Computed values

compound	space group	system	functional	remark	result
diamond-cubic germanium	Fd-3m	In–Li defect pair (In<sub>Ge</sub>–Li<sub>i</sub>), at the measured lattice, charge 0, atom: Ge with 3 Ge at 2.43 to 2.46 Å, 1 In at 2.60 Å and 1 Li at 2.85 Å, 2.6 Å from the defect	r2SCAN	-	net Bader charge on Ge in the ground state -0.19 e; defect-induced change in the Bader charge on germanium -0.19 e
rhombohedral lanthanum aluminate	-	Mg–H defect pair (Mg<sub>Al</sub>–H<sub>i</sub>), charge 0, atom: Mg with 1 H at 1.88 Å and 6 O at 1.91 to 2.10 Å, part of the defect	HSE06 ΔSCF on r²SCAN geometries	such values missed their lab check, which had only other elements; the frozen core may make Mg's shifts 10 to 20% too large	Mg 2p core-level binding energy shift relative to substitutional Mg on the Al site in charge state -1 0.45 eV